Calculations on Cd2 Mg1 S3 (No. 156) with r2SCAN yield a theoretical largest spacing between adjacent energy levels near the Fermi level of 2.110 eV and a theoretical energy of the lowest unoccupied state relative to the highest occupied state of 2.110 eV. With PBE, we obtain for a neutral fluorine interstitial defect in Al1 In1 O3 (No. 155) (40 atoms/cell) a total magnetic moment per cell of 1 Bohr magnetons and a largest local magnetic moment (spin contribution) of 0.595 Bohr magnetons. When Ge3 N4 (rhombohedral, R-3) is measured, the density is 5.25 g/cm³ (pycnometry). Calculations on Ge3 N4 (No. 220) with PBE yield a mass per unit volume of 5.593 g/cm^3, an average nearest-neighbor distance of 1.865 Å, an a-axis lattice constant of 6.878 Å and an avg. distance from Ge to its 4 NNs of 1.865 Å. With PBE, we obtain for copper at the zinc position (site 1 of 2) in O1 Zn1 (No. 186) (with 25% copper) a theoretical energy of the lowest unoccupied state relative to the highest occupied state of 0.000 eV. Calculations on Cl substituting for O (site 2 of 4) in HfZrTi2O8 (Cmm2) (1 in 16) with MACE-MPA-0+D3(BJ) (machine-learned potential) yield a substitution energy of 2.68 eV. Calculations on oxygen at the bromine position in Br3 Cl1 K4 (No. 229) (1 in every 12 substituted) with PBEsol yield a total magnetic moment per cell of 1 Bohr magnetons. Calculations on CsCl-type CoAl with PBE yield a N(E) within ~0.4 eV of EF of 0.442 states/eV per atom. With SevenNet-l3i5 (machine-learned potential), we obtain for nitrogen at the oxygen position (next to 2 Ge and 1 Sn) in Ge1 O4 Sn1 (No. 65) (1 in every 16 substituted) a substitution energy of 4.58 eV. With PBEsol, we obtain for a neutral sulfur vacancy (site 1 of 3) in a sheet of S7 Se1 W4 (36 atoms/cell) (remark: doubtful) an electron affinity of 4.44 eV. With AM05, we obtain for Zn5S2Se2Te (I-4m2) a conduction-band effective mass of 0.12 m_0. With HSE06@PBE, we obtain for a sheet of CdI2-type MgI2 (P-3m1) (4 layers) an ionization potential (IP) of 6.97 eV. With r2SCAN, we obtain for C3 Hf1 Ta2 (No. 12) a N(E) within ~0.4 eV of EF of 0.257 states/eV per atom.